TASK predicts that O interstitial near the amorphous ZrO2/amorphous Al2O3 interface (0.9 Å from interface 1 in a-Al2O3, coordinated by 2 Al and 1 Zr in the +2 charge state and by 3 Al in the -2 charge state) (remark: one site in one model; the defect moves or rebonds away from this site; not converged with the cell's size; its depth differs with its charge; the same calculation in HSE06 missed its lab check) has a transition level above valence band of amorphous ZrO2 (0/-2) of 1.60 eV.
HISS gives V_O with added N near the a-ZrO2/a-SiO2 interface (1.2 Å from interface 1 on the amorphous ZrO2 side) (remark: one site in one model; a metastable level in HSE06; the defect moves or rebonds away from this site; includes a wider rearrangement of the stack; an unsure charge correction; the same calculation in HSE06 missed its lab check) a transition level above valence band of amorphous ZrO2 (+4/+3) of 3.81 eV and a transition level above valence band of amorphous ZrO2 (+3/+2) of 2.76 eV.